First-principles data

gas-phase reaction [AlCl2(OAc)]2 → 2 AlCl2(OAc) / a collision-limit estimate on ωB97M(2)//PBE0-D3(BJ) (remark: not checked against measurements) / maximum possible log10 k∞ at 200 °C, k∞ in s⁻¹: 3.6 / maximum possible log10 k∞ at 300 °C, k∞ in s⁻¹: 6.3 / maximum possible log10 k∞ at 400 °C, k∞ in s⁻¹: 8.3
gas-phase reaction TiEt(OMe)3 → Ti(OMe)3 + Et / a collision-limit estimate on ωB97M-V//PBE0-D3(BJ) (remark: not checked against measurements) / maximum possible log10 k∞ at 200 °C, k∞ in s⁻¹: -3.3 / maximum possible log10 k∞ at 300 °C, k∞ in s⁻¹: 0.8 / maximum possible log10 k∞ at 400 °C, k∞ in s⁻¹: 3.7